According to transition-state theory on RPBE//r²SCAN+rVV10, the reaction SbH3(g) → SbH2* + H* (dissociative adsorption; SbH2 goes to the Ge atom and H to the Si atom) at the two atoms of one dimer (bare Si and bare Ge) on otherwise H-terminated Si(001)-(2×1) (surface cell area 2.36 nm²) (remark: r2SCAN+rVV10 missed its lab check on barriers) has a log rate (base 10, s⁻¹ per free site) with the gas at 1 Torr as the initial state, at 400 °C of 1.4, a log rate (base 10, s⁻¹ per free site) with the gas at 1 Torr as the initial state, at 600 °C of 1.5, a log rate (base 10, s⁻¹ per free site) with the gas at 1 Torr as the initial state, at 800 °C of 1.7, a log rate (base 10, s⁻¹ per free site) with the gas at 1 Torr as the initial state, at 1000 °C of 1.8, a common logarithm of the rate constant in s⁻¹ for the adsorbed reactant to cross the barrier at 400 °C of 10.1 and a common logarithm of the rate constant in s⁻¹ for the adsorbed reactant to cross the barrier at 600 °C of 10.6.